HgI₂NP in Amm2; rev-vdW-DF2; a-axis lattice constant: 4.004 angstrom; c lattice constant: 7.110 angstrom; density: 5.271 g/cm3; average nearest-neighbor distance: 2.243 angstrom; shortest I–X distance (X in the first shell): 3.014 angstrom; maximum distance from I to its first-shell neighbors: 3.014 angstrom